Computed values

Task: estimate the DFT-PBEsol result for BaGe2Zr [Pmn2_1, no. 31].
Answer: theoretical band gap 0.00 eV

Task: estimate the DFT-PBE result for FeLuPt [Imma, no. 74] (constrained to the GdFePt lattice).
Answer: theoretical band gap 0.00 eV

Task: estimate the DFT-r2SCAN result for AlLi2Rh [F-43m, no. 216] (constrained to the Li2RhGa lattice).
Answer: theoretical band gap 0.00 eV

Q: What does DFT-HSE06 give for BeGeSb2 [P3m1, no. 156]?
A: The theoretical band gap is 0.00 eV.